Simulation summary

Q: What does SCAN give for the indium telluride In2Te [P63/mmc] (in the In2Se lattice)?
A: The calculated E_g is 0.0 eV.